Calculated properties

Formula	Space group	Case	Theory	Remark	Nearest-neighbor Cd-O distance (charge state +1) [angstrom]	Distance of the Cd atom from the lattice site, charge +1 [angstrom]
HfO2	Pca21	Cd_Hf center	DFT (r2SCAN)	this charge state isn't settled	2.12	0.08